Computed values

According to GGA-PBEsol, a single Ni adatom on Ir(110) (remark: the same calculation in r2SCAN+rVV10 missed its lab check on barriers) has a lowest-barrier direction's hop activation energy of 0.753 eV, an adatom migration barrier for hopping in the second most favourable direction of 1.420 eV and an exchange-mechanism migration barrier of the adatom at the surface of 1.378 eV. At the HSE06//r2SCAN+rVV10 level, a single In adatom on bare β-Si3N4(0001) (remark: the same calculation in r2SCAN+rVV10 missed its lab check on barriers; the adatom is metastable, as it's lower once it enters or rearranges the surface; the surface is metastable, as it has a lower form) shows a lowest-barrier direction's hop activation energy of 0.693 eV. At the r2SCAN+rVV10 level, a chromium adatom on tantalum (110) (remark: this method missed its lab check on barriers) shows a lowest-barrier direction's hop activation energy of 0.260 eV. According to rev-vdW-DF2, an isolated Cr adatom on clean β-Mo₂N(001) (remark: the same calculation in r2SCAN+rVV10 missed its lab check on barriers) has a lowest-barrier direction's hop activation energy of 0.520 eV.